V3CN2 (Amm2)
functional: r2SCAN
dimensionless electron–phonon coupling λ_el-ph: 0.309
mean free path l_e of conduction electrons at 300 K: 7.488 nm

CaSn2Se3 (Immm)
functional: AM05
remark: doubtful
average high-frequency dielectric constant: 17.59
mean long-wavelength refractive index: 4.193